First-principles data

Measurements on TiO2 (I41/amd) find an electron mass of 1 m_e (anatase, approximate). When anatase TiO$_{2}$ (I4$_{1}$/amd, #141) is calculated with GFN1-xTB (tight binding) (remark: doubtful), the electron band mass is 1.04 m_0.
When Ca$_{2}$ZnN$_{2}$ (calcium zinc nitride) (I4/mmm, #139) is calculated with PBEsol, the electron band mass is 1.21 m_0.
We ran PBEsol on YAlN2 (P3m1) (+1.5% biaxial strain in the (0001) plane) and found that its electron band mass is 0.24 m_0.
We ran PBE on Ba4SeO3 (Pm-3m) and found that its electron band mass is 0.48 m_0.
When Li3Sb (Fm-3m) (+5.4% shear strain between [001] and [110]) is calculated with PBEsol+D3 (remark: doubtful: differences from other cells or methods may come from unequal k-meshes, smearings or other settings), the electron band mass is 0.35 m_0.
When wurtzite MgSe (P63mc) is calculated with PBEsol, the electron band mass is 0.19 m_0.
Measurements on unstrained ZnTe (F-43m) find an electron mass of 0.12 m_e (weighted average over directions). We ran PBEsol on ZnTe (F-43m) (+1% uniaxial strain along [111]) and found that its electron band mass is 0.08 m_0.
We ran rSCAN on rocksalt RbF and found that its electron band mass is 0.48 m_0.
When MgO (magnesium oxide) (ε_[001] = -1.6%, uniaxial) is calculated with PBEsol, the electron band mass is 0.35 m_0.
We ran optB88-vdW on MgZnO2 (P-6m2) (-1% biaxial strain in the (0001) plane) and found that its electron band mass is 0.25 m_0.
When ScAl$_{2}$N$_{3}$ (scandium aluminum nitride) (P3m1, #156) (ε_[0001] = +3%, uniaxial) is calculated with GLLB-SC, the electron band mass is 1.35 m_0.
When β-SrCN$_{2}$ (R$\bar{3}$m, #166) ((0001)-plane biaxial strain: -0.8%) is calculated with PBEsol, the electron band mass is 0.58 m_0.